First-principles data

According to r2SCAN+rVV10 with HSE06 band edges, Pm-3m LaMg(100) on P4/nmm NdOCl(001) (remark: this method failed a lab check: a barrier's change between two metals on one substrate; 4f levels left out) has an n-SBH of 1.09 eV and a p-SBH of 4.85 eV. At the r2SCAN+rVV10 with HSE06 band edges level, Fm-3m ZrN(100) on R-3c Ga2O3(01-12) (remark: this method failed a lab check: a barrier's change between two metals on one substrate) shows an n-SBH of 0.0863 eV and a p-SBH of 4.55 eV. At the r2SCAN+rVV10 with HSE06 band edges level, Sc2C (0001) deposited on PdSe (001) (remark: this method failed a lab check: a barrier's change between two metals on one substrate) shows an n-SBH of 0.141 eV and a p-SBH of 0.767 eV. At the r2SCAN+rVV10 with HSE06 band edges level, Hf3Al3C5 (0001) deposited on YScO3 (001) (remark: this method failed a lab check: a barrier's change between two metals on one substrate) shows an n-SBH of 2.15 eV and a p-SBH of 4.15 eV. According to r2SCAN with HSE06 band edges, a PdCoO2/GaAs (110) Schottky junction (remark: this method failed a lab check: a barrier's change between two contacts on one III–V crystal; this method failed a lab check: a barrier's change between two nitrides or other such compounds on Si or Ge) has an n-SBH of 0.246 eV and a p-SBH of 0.980 eV. According to r2SCAN+rVV10 with HSE06 band edges, Cmcm ZrSi2(010) on Fm-3m BaF2(111) (remark: this method failed a lab check: a barrier's change between two metals on one substrate) has an n-SBH of 1.90 eV and a p-SBH of 6.93 eV. According to r2SCAN+rVV10 with HSE06 band edges, the 1L ZrSe2/Re (10-10) interface (remark: the sheet didn't stay whole; this method failed a lab check: a barrier's change between two contacts, against spectra) has an n-SBH of 0.470 eV and a p-SBH of 0.572 eV. At the r2SCAN with HSE06 band edges level, a NbB2/ZnS (001) Schottky junction (remark: this method failed a lab check: a barrier's change between two contacts on one III–V crystal; this method failed a lab check: a barrier's change between two nitrides or other such compounds on Si or Ge) shows an n-SBH of 1.15 eV and a p-SBH of 2.21 eV.